Ba3O9Tm4 (R32) was studied in HSE06 hybrid DFT, where its ΔEf equals -3.35 eV atom⁻¹.
Na3O4P (P-43n) was studied in r2SCAN meta-GGA, where its magnetic moment per atom equals 0.00 μB per atom.
Within HSE06 hybrid DFT, BiNO4 (P21/m) is found to have a calculated E_gap of 3.92 eV.
In2La4Se7 (P21/m) was studied in r2SCAN+rVV10, where its ΔEf equals -1.78 eV atom⁻¹.